Calculated properties

tetragonal PdRuSc₂ (P4/mmm) by HSE06 hybrid DFT → density of states within about 0.2 eV of the Fermi level 0.213 states/eV per atom, mean Fermi velocity 7.028 10⁵ m/s